DFT results

rev-vdW-DF2 run on SiH3N(CH3)2 on Ni/Si-terminated NiSi(111) with preadsorbed Cp (1.9 nm⁻²), 1.54 nm² cell (remark: an adsorbed state may be short-lived) finished: net Bader charge on the adsorbate = -0.07 e, work function change on adsorption = -0.25 eV, highest harmonic wavenumber of the adsorbate = 3068 cm-1